Calculated properties

Ag2MnSeO6 [R3] / PBE0-1/3 / calculated band gap Eg 3.56 eV
CsICl₆ [#148], -4.5% biaxial strain in the (0001) plane, other dimensions held / DD-RSH-CAM / calculated smallest valence-to-conduction band gap at the same k-point 4.315 eV / median of the energy distribution of optical transitions 6.834 eV